First-principles data

At the the study of a defect in DD-RSH-CAM (with r2SCAN's lattice and size correction) level, Ba-site Cs in rocksalt BaO in Fm-3m shows a donor level below the CBM (DD-RSH-CAM) of 3.61 eV, a DD-RSH-CAM acceptor ionisation energy of the defect, measured from the valence band edge of 1.45 eV and a DD-RSH-CAM energy separation between the deepest defect level and the nearer of the VBM and CBM of 1.45 eV.

At the the study of a defect in DD-RSH-CAM (with r2SCAN's lattice and size correction) level, a vacancy on the Te sublattice in AgZn2AlTe4 in I-42m shows a donor level below the CBM (DD-RSH-CAM) of 1.59 eV, a DD-RSH-CAM acceptor ionisation energy of the defect, measured from the valence band edge of 1.87 eV and a distance of the deepest anion-vacancy transition level from the closest band edge in DD-RSH-CAM of 0.87 eV.

At the the study of a defect in DD-RSH-CAM (with r2SCAN+rVV10's lattice and size correction) level, a vacancy on the As sublattice in K4LiMg2GaAs4 in I-42m shows a donor level below the CBM (DD-RSH-CAM) of 0.56 eV, a DD-RSH-CAM acceptor ionisation energy of the defect, measured from the valence band edge of 2.28 eV and a DD-RSH-CAM energy separation between the deepest arsenic vacancy level and the closer band edge of 0.56 eV.

At the the study of a defect in DD-RSH-CAM (with r2SCAN+rVV10's lattice and size correction) level, Te vacancy in chalcopyrite LiInTe2 in I-42d shows a donor level below the CBM (DD-RSH-CAM) of 1.85 eV, a DD-RSH-CAM acceptor ionisation energy of the defect, measured from the valence band edge of 2.14 eV and a distance of the deepest anion-vacancy transition level from the closest band edge in DD-RSH-CAM of 0.92 eV.